First-principles data

Q: What does r2SCAN give for H at the fcc Cu Σ13 (431)[-111] symmetric tilt boundary (lowest-energy site, one solute atom per 0.98 nm²)?
A: The distance between the hydrogen solute and its closest copper neighbor is 1.72 Å, the Bader charge of the hydrogen solute is -0.27 e and the site volume of the H solute from Voronoi tessellation is 7.8 Å3.